Calculated properties

| compound | system | method | remark | result |
|---|---|---|---|---|
| gaseous H2CS | name: thioformaldehyde | r2SCAN-D4//ωB97X-D3(BJ) | - | adiabatic ionization energy (AIE) 9.14 eV |
| gaseous Sb(iPr)Cl | name: chloro(isopropyl)antimony | ωB97M-V//ωB97X-D3(BJ) | not checked against measurements | adiabatic ionization energy (AIE) 7.69 eV |
| gaseous CF3CF=CH2 | name: 2,3,3,3-tetrafluoropropene | r2SCAN-D4//ωB97X-D3(BJ) | - | adiabatic ionization energy (AIE) 10.48 eV |
| gaseous AsEt | name: ethylarsenic | B2GP-PLYP-D3(BJ)//ωB97X-D3(BJ) | - | adiabatic ionization energy (AIE) 8.41 eV |
| gaseous RuOI | name: iodooxoruthenium | CCSD(T)//ωB97X-D3(BJ) | not checked against measurements; a ground state's spin is unsure | adiabatic ionization energy (AIE) 8.76 eV; adiabatic electron affinity (AEA) 2.59 eV |
| gaseous Mo(NMe2)3 | name: tris(dimethylamido)molybdenum | B2GP-PLYP-D3(BJ)//ωB97X-D3(BJ) | not checked against measurements; a ground state's spin is unsure | adiabatic ionization energy (AIE) 5.49 eV |
| gaseous PtI | name: platinum monoiodide | CCSD(T)//ωB97X-D3(BJ) | not checked against measurements; includes a large, rough spin-orbit shift; the ion may have a lower form | adiabatic ionization energy (AIE) 8.76 eV |
| gaseous TiClBr3 | name: tribromochlorotitanium | r2SCAN-D4//ωB97X-D3(BJ) | not checked against measurements | adiabatic ionization energy (AIE) 10.25 eV; vertical EA 2.04 eV; adiabatic electron affinity (AEA) 2.55 eV; VDE of the anion 2.80 eV |
| gaseous ZnMeEt | name: ethyl(methyl)zinc | PBE0-D3(BJ)//ωB97X-D3(BJ) | not checked against measurements | adiabatic ionization energy (AIE) 8.27 eV |
| gaseous OsO | name: osmium monoxide | B2GP-PLYP-D3(BJ)//ωB97X-D3(BJ) | not checked against measurements; a ground state's spin is unsure; lacks the spin-orbit correction | adiabatic ionization energy (AIE) 8.86 eV; vertical EA 1.44 eV; adiabatic electron affinity (AEA) 1.98 eV |
| gaseous IrMeCl2 | name: dichloro(methyl)iridium | r2SCAN-D4//ωB97X-D3(BJ) | not checked against measurements; a ground state's spin is unsure | adiabatic ionization energy (AIE) 9.06 eV |
| gaseous ZrClBr3 | name: tribromochlorozirconium | r2SCAN-D4//ωB97X-D3(BJ) | not checked against measurements | adiabatic ionization energy (AIE) 10.26 eV; vertical EA 1.13 eV; adiabatic electron affinity (AEA) 1.65 eV; VDE of the anion 2.05 eV |
| gaseous Cl | name: chlorine atom | ωB97M-V//ωB97X-D3(BJ) | not checked against measurements | adiabatic ionization energy (AIE) 12.99 eV |
| gaseous AsHMe | name: hydrido(methyl)arsenic | ωB97M-V//ωB97X-D3(BJ) | - | adiabatic ionization energy (AIE) 8.43 eV |
| gaseous ZnCl2(C2H4) | name: dichloro(ethylene)zinc | B2GP-PLYP-D3(BJ)//ωB97X-D3(BJ) | not checked against measurements; DFT may falsely share the charge between the ion's pieces | adiabatic ionization energy (cation is a weakly bound complex of fragments) 9.87 eV |
| gaseous IrO2I2 | name: diiododioxoiridium | CCSD(T)//ωB97X-D3(BJ) | not checked against measurements | AIE (cation rearranges) 8.47 eV; adiabatic electron affinity (AEA) 4.36 eV |
| gaseous GeClI | name: chloroiodogermylene | CCSD(T)//ωB97X-D3(BJ) | not checked against measurements | adiabatic ionization energy (AIE) 9.43 eV; adiabatic electron affinity (AEA) 1.69 eV |
| gaseous ZrI3 | name: zirconium triiodide | B2GP-PLYP-D3(BJ)//ωB97X-D3(BJ) | not checked against measurements | adiabatic ionization energy (AIE) 7.23 eV |
| gaseous AlMe2(NH2) | name: amidodimethylaluminium | CCSD(T)//ωB97X-D3(BJ) | not checked against measurements | adiabatic ionization energy (AIE) 9.05 eV |
| gaseous CrOBr | name: bromooxochromium | PBE0-D3(BJ)//ωB97X-D3(BJ) | not checked against measurements; a ground state's spin is unsure | adiabatic ionization energy (AIE) 9.14 eV |
| gaseous CFClBrI | name: bromochlorofluoroiodomethane | r2SCAN-D4//ωB97X-D3(BJ) | - | adiabatic ionization energy (AIE) 9.49 eV |
| gaseous RhCl3 | name: rhodium trichloride | B2GP-PLYP-D3(BJ)//ωB97X-D3(BJ) | not checked against measurements; a ground state's spin is unsure | adiabatic ionization energy (AIE) 9.77 eV; adiabatic electron affinity (AEA) 3.95 eV |
| gaseous IrMeCl | name: chloro(methyl)iridium | r2SCAN-D4//ωB97X-D3(BJ) | not checked against measurements; a ground state's spin is unsure | adiabatic ionization energy (AIE) 8.42 eV; vertical EA 1.67 eV; VDE (rearranged anion) 2.63 eV |
| gaseous SCl | name: sulfur monochloride | ωB97M-V//ωB97X-D3(BJ) | - | adiabatic ionization energy (AIE) 9.58 eV; adiabatic electron affinity (AEA) 2.48 eV |
| gaseous TaF4(thf) | name: tetrafluoro(tetrahydrofuran)tantalum | ωB97M-V//ωB97X-D3(BJ) | not checked against measurements | adiabatic ionization energy (AIE) 6.04 eV |
| gaseous RuI2(CO) | name: carbonyldiiodoruthenium | CCSD(T)//ωB97X-D3(BJ) | not checked against measurements; a ground state's spin is unsure | adiabatic ionization energy (AIE) 8.47 eV |
| gaseous C7H9 (SMILES C[CH]C1=CC=CC1) | - | ωB97M-V//ωB97X-D3(BJ) | not checked against measurements | adiabatic ionization energy (AIE) 6.53 eV |
| gaseous WCl2Br | name: bromodichlorotungsten | B2GP-PLYP-D3(BJ)//ωB97X-D3(BJ) | not checked against measurements; a ground state's spin is unsure | adiabatic ionization energy (AIE) 8.01 eV |
| gaseous InMe(GeH3) | name: (germyl)(methyl)indium | ωB97M-V//ωB97X-D3(BJ) | not checked against measurements | adiabatic ionization energy (AIE) 5.92 eV |
| gaseous Mn(OH)(CO)3 | name: tricarbonyl(hydroxo)manganese | ωB97M-V//ωB97X-D3(BJ) | not checked against measurements; far from the other functionals | adiabatic ionization energy (AIE) 6.75 eV |
| gaseous AlH2(NMe2) | name: (dimethylamido)dihydridoaluminium | r2SCAN-D4//ωB97X-D3(BJ) | not checked against measurements | adiabatic ionization energy (AIE) 7.95 eV |
| gaseous NiCl(NH2) | name: amidochloronickel | r2SCAN-D4//ωB97X-D3(BJ) | not checked against measurements; a ground state's spin is unsure | adiabatic ionization energy (AIE) 9.33 eV |